We ran HSE06 (partly with r2SCAN force constants) + T-matrix and Boltzmann transport on Ni on C's site in 4H-SiC in P63mc (4H polytype, quasi-cubic (k) C site, charge +2, Ni relaxed off the site, like an interstitial beside a vacancy, no free-carrier scattering, 1e20 defects/cm³, averaged over directions) (remark: the same calculation in r2SCAN missed its lab check on dopants that give free carriers; the defect's scattering is probably a little low; from a small supercell, whose images affect the defect strongly) and found that its lattice thermal conductivity at 300 K with a boundary scattering length of 20 nm is 22.7 W m⁻¹ K⁻¹, its lattice thermal conductivity at 300 K with a boundary scattering length of 100 nm is 42.4 W m⁻¹ K⁻¹ and its lattice thermal conductivity at 300 K with a boundary scattering length of 1000 nm is 64.9 W m⁻¹ K⁻¹.